RuBe4 [I4/m]
functional: r2SCAN
root-mean-square Fermi speed ⟨v_F²⟩^(1/2): 3.58 10⁵ m/s
Drude plasma frequency for E ∥ a: 2.43 eV
plasma frequency ω$_{p}$ along b: 2.43 eV
ħω_p,c: 3.35 eV

Ba$_{4}$I$_{3}$S [R$\bar{3}$m, no. 166]
functional: r2SCAN
root-mean-square Fermi speed ⟨v_F²⟩^(1/2): 5.05 10⁵ m/s
Drude plasma frequency for E ∥ a: 3.32 eV
plasma frequency ω$_{p}$ along b: 3.32 eV
ħω_p,c: 2.47 eV

YPd5Al2 [I4/mmm]
functional: r2SCAN
root-mean-square Fermi speed ⟨v_F²⟩^(1/2): 6.61 10⁵ m/s
Drude plasma frequency for E ∥ a: 4.47 eV
plasma frequency ω$_{p}$ along b: 4.47 eV
ħω_p,c: 3.18 eV

RuZn [P-6m2]
functional: r2SCAN
root-mean-square Fermi speed ⟨v_F²⟩^(1/2): 7.08 10⁵ m/s
Drude plasma frequency for E ∥ a: 6.72 eV
plasma frequency ω$_{p}$ along b: 6.72 eV
ħω_p,c: 6.67 eV

Pt$_{2}$ScSi [Cmcm, no. 63]
functional: r2SCAN
root-mean-square Fermi speed ⟨v_F²⟩^(1/2): 5.92 10⁵ m/s
Drude plasma frequency for E ∥ a: 5.00 eV
plasma frequency ω$_{p}$ along b: 2.89 eV
ħω_p,c: 2.87 eV

CsCl-type HfRu
functional: r2SCAN
root-mean-square Fermi speed ⟨v_F²⟩^(1/2): 8.34 10⁵ m/s
Drude plasma frequency for E ∥ a: 4.26 eV
plasma frequency ω$_{p}$ along b: 4.26 eV
ħω_p,c: 4.26 eV

Ga$_{3}$GeLa$_{4}$ [Pmm2, no. 25]
functional: r2SCAN
root-mean-square Fermi speed ⟨v_F²⟩^(1/2): 3.01 10⁵ m/s
Drude plasma frequency for E ∥ a: 3.16 eV
plasma frequency ω$_{p}$ along b: 1.66 eV
ħω_p,c: 1.57 eV

MoTa$_{2}$Ti [Immm, no. 71]
functional: r2SCAN
root-mean-square Fermi speed ⟨v_F²⟩^(1/2): 4.57 10⁵ m/s
Drude plasma frequency for E ∥ a: 6.88 eV
plasma frequency ω$_{p}$ along b: 5.35 eV
ħω_p,c: 4.51 eV

Ag$_{3}$Hf [Pmmn, no. 59]
functional: r2SCAN
root-mean-square Fermi speed ⟨v_F²⟩^(1/2): 4.83 10⁵ m/s
Drude plasma frequency for E ∥ a: 3.68 eV
plasma frequency ω$_{p}$ along b: 5.05 eV
ħω_p,c: 3.45 eV

Ti2AlSi3 [Amm2]
functional: r2SCAN
root-mean-square Fermi speed ⟨v_F²⟩^(1/2): 4.31 10⁵ m/s

CuPd$_{4}$ [I4/m, no. 87]
functional: r2SCAN
root-mean-square Fermi speed ⟨v_F²⟩^(1/2): 3.51 10⁵ m/s
Drude plasma frequency for E ∥ a: 4.52 eV
plasma frequency ω$_{p}$ along b: 4.52 eV
ħω_p,c: 4.46 eV

Ga$_{3}$Y$_{2}$ [Cmcm, no. 63]
functional: r2SCAN
root-mean-square Fermi speed ⟨v_F²⟩^(1/2): 4.59 10⁵ m/s
Drude plasma frequency for E ∥ a: 3.16 eV
plasma frequency ω$_{p}$ along b: 1.99 eV
ħω_p,c: 3.93 eV

AlNi$_{4}$Si$_{3}$ [R3, no. 146]
functional: r2SCAN
root-mean-square Fermi speed ⟨v_F²⟩^(1/2): 4.26 10⁵ m/s
Drude plasma frequency for E ∥ a: 3.13 eV
plasma frequency ω$_{p}$ along b: 3.13 eV
ħω_p,c: 3.05 eV

Pd4Sn [I4/m]
functional: r2SCAN
root-mean-square Fermi speed ⟨v_F²⟩^(1/2): 7.05 10⁵ m/s
Drude plasma frequency for E ∥ a: 6.03 eV
plasma frequency ω$_{p}$ along b: 6.03 eV
ħω_p,c: 5.82 eV

CaIrB [Pnma]
functional: r2SCAN
root-mean-square Fermi speed ⟨v_F²⟩^(1/2): 4.63 10⁵ m/s
Drude plasma frequency for E ∥ a: 2.52 eV
plasma frequency ω$_{p}$ along b: 5.55 eV
ħω_p,c: 1.53 eV

NTeZr$_{2}$ [R3m, no. 160]
functional: r2SCAN
root-mean-square Fermi speed ⟨v_F²⟩^(1/2): 5.12 10⁵ m/s
Drude plasma frequency for E ∥ a: 4.47 eV
plasma frequency ω$_{p}$ along b: 4.47 eV
ħω_p,c: 4.36 eV